Calculations on BaZn<sub>2</sub>BiP (F222, #22) with HSEsol yield a volume per atom of 23.7 Å³/atom.
With r²SCAN+SOC, we obtain for Pd<sub>2</sub>Fe<sub>7</sub> (P-31m, #162) a net magnetization of 2.36 Bohr magnetons per atom.
Calculations on Pt<sub>8</sub>Pd (I4/mmm, #139) with PET-OMat-S (machine-learned potential) yield a C44 of 68.25 GPa, a VRH Poisson's ratio of 0.419, a polycrystalline P-wave velocity of 3.856 km s⁻¹, a transverse wave speed c<sub>T</sub> in a polycrystalline solid of 1.440 km s⁻¹ and a Debye temperature Θ<sub>D</sub> from the average sound velocity of 194.8 K.
Calculations on Na<sub>3</sub>VO<sub>4</sub> (P-43m, #215) with LAK yield a formation energy from the elements of -2.39 eV/atom. As measured, Na3VO4 (phase not stated) has a formation enthalpy of -1756 kJ/mol (298 K).
With DFT-r2SCAN, we obtain for AgGaGeSe<sub>4</sub> (I-4, #82) an isotropically averaged refractive index n(λ → ∞) of 2.748.
Calculations on AlCoRuNi (Pmmm) with DFT-r2SCAN (remark: doubtful) yield an incompressibility of 200 GPa.
Calculations on NiSb2 (Fm-3m) with optB88-vdW yield an incompressibility of 84 GPa.
With TASK, we obtain for CaFeOS (P2<sub>1</sub>, #4) (+2.4% biaxial strain in the (100) plane) a largest atomic spin magnetic moment of 3.574 Bohr magnetons.